Computed values

1. Ba2SrAl2Sn2 [No. 71]: r²SCAN barium 5p occupation number per atom 6.0, centroid of the occupied Ba 5p PDOS (E_F = 0) -14.31 eV, aluminum 3p occupation number per atom 2.6, centroid of the occupied Al 3p PDOS (E_F = 0) -2.52 eV, tin 5s occupation number per atom 1.5, centroid of the occupied Sn 5s PDOS (E_F = 0) -7.37 eV
2. La6As5F [No. 12]: r2SCAN+rVV10 lanthanum 5d occupation number per atom 1.9, centroid of the occupied La 5d PDOS (E_F = 0) -2.80 eV, lanthanum 4f occupation number per atom 0.2, centroid of the occupied La 4f PDOS (E_F = 0) -2.10 eV, arsenic 4s occupation number per atom 1.5, centroid of the occupied As 4s PDOS (E_F = 0) -10.44 eV